Simulation summary

When LaMgSn (Pnma) is calculated with r²SCAN, the shear modulus μ is 34 GPa and the modulus of elasticity is 84 GPa.
We ran r²SCAN on Ac4Be3O9 (#155) and found that its total magnetic moment per atom is 0.00 μ_B/atom.
When RhSn10Ge4AsO32 (#69) is calculated with r²SCAN, the total magnetic moment per atom is 0.00 μ_B/atom.
When Cu2ReCl6 (#34) is calculated with r2SCAN+rVV10, the formation energy ΔE_cp relative to the most competing phases is 29 meV atom⁻¹.
We ran r²SCAN on Li18CaMg2Hf6Zr6N24 (#164) and found that its ρ is 6.07 g cm⁻³, its formation energy ΔE_cp relative to the most competing phases is 6 meV atom⁻¹ and its cohesive energy is 5.29 eV atom⁻¹.
We ran r²SCAN on ScHf3TaC5 (#166) and found that its total magnetic moment per atom is 0.00 μ_B/atom.
When La3SnO6 (R-3) is calculated with r²SCAN, the volume per atom is 17.5 Å3/atom.
In the lab, ZrMo2O8 (ε) shows a bulk modulus of 74 GPa. We ran r²SCAN on ZrMo2O8 (#31) and found that its incompressibility is 58 GPa.
When Bi2O3 (α (bismite), P21/c) is measured, the density is 9.371 g/cm³ (298 K, X-ray density). When Bi2O3 (#129) is calculated with r2SCAN+D4, the ρ is 9.30 g cm⁻³ and the formation energy ΔE_cp relative to the most competing phases is 114 meV atom⁻¹.
When Lu2MgSiC (#63) is calculated with r²SCAN, the E_f is -0.46 eV atom⁻¹.
When CsMgBi (#129) (element: Bi) is calculated with r2SCAN, initial state alone, the average Bi 4f7/2 binding energy in the initial-state approximation is 155.59 eV and the range of initial-state Bi 4f7/2 binding energies across sites is 0.00 eV.
When Be(Al) in AgAlSnSe4 (#74) is calculated with the study of a defect (r2SCAN, against HSE06's band edges), the defect formation enthalpy at mid-gap E_F under the growth conditions most favourable to the defect is 1.58 eV.
We ran r²SCAN on Tm2YSiO5N (#36) and found that its volume per atom is 12.5 Å3/atom.
When Mg15NiSn16P32 (P-4) is calculated with r2SCANh, the volume per atom is 24.7 Å3/atom.
We ran HSE on MgAlSbTe (#29) and found that its calculated band gap is 2.45 eV.
We ran r²SCAN on SrNiBN (#129) and found that its E_f is -0.83 eV atom⁻¹.
We ran r2SCAN+rVV10 on Si2O3S (#12) and found that its shear modulus μ is 8 GPa and its modulus of elasticity is 22 GPa.
We ran r²SCAN on the (10-10) surface of Zr3WC4 (P63/mmc) and found that its surface energy is 2.42 J/m².
We ran r2SCAN+rVV10 on the (0001) surface of CsYO2 (R-3m) (remark: may be polar) and found that its surface energy is 1.94 J/m².
We ran r²SCAN on the (210) surface of C15 NbCo2 and found that its vacuum work function is 4.28 eV.
When Rb2MnSnSe2S2 (#113) is calculated with r2SCAN+rVV10, the ρ is 4.23 g cm⁻³, the formation energy ΔE_cp relative to the most competing phases is 20 meV atom⁻¹ and the cohesive energy is 3.57 eV atom⁻¹.
We ran r2SCAN+rVV10 on the (001) surface of Mg2HfSn2Se8 (P212121) and found that its surface energy is 0.33 J/m².
When LiAg24Ca7F48 (#35) is calculated with r²SCAN (remark: the magnetic order is undecided), the total magnetic moment per atom is 0.01 μ_B/atom.
We ran r²SCAN on FeAu2Al2 (#139) and found that its maximum local magnetic moment is 1.36 Bohr magnetons, its saturation magnetic polarisation J_s is 0.00 T, its abs(P(E_F)) is 0.00 % and its energetic preference for ferromagnetism over the lowest-lying alternative ordering is -80 meV per magnetic atom.
When Hf3TaNi4GaSn3 (#111) is calculated with r²SCAN, the E_f is -0.57 eV atom⁻¹.
We ran r²SCAN on the (10-1) surface of Na2LiNbO4 (#13) and found that its surface energy is 0.68 J/m².
When SrY4Si3O13 (#11) is calculated with HSE, the calculated minimum vertical gap between the valence and conduction bands is 5.97 eV and the calculated fundamental gap including spin–orbit effects is 5.97 eV.
When Mo5N6 (#193) is calculated with LDA, the total magnetic moment per atom is 0.00 μ_B/atom.
When the (11-23) surface of HfW7N12 (#162) is calculated with r²SCAN, the surface energy is 2.18 J/m².
Experiment gives InBr (Cmcm) a formation enthalpy of -175 kJ/mol (298 K). We ran r2SCAN+rVV10 on InBr (#63) and found that its E_f is -0.74 eV atom⁻¹.
We ran r²SCAN on Ca2MoTc2O12 (#15) and found that its shear modulus μ is 25 GPa and its modulus of elasticity is 62 GPa.
When neutral V(O) in α-Al2O3 (oxygen-rich environment) is calculated with r²SCAN, the formation energy E_f is 7.46 eV.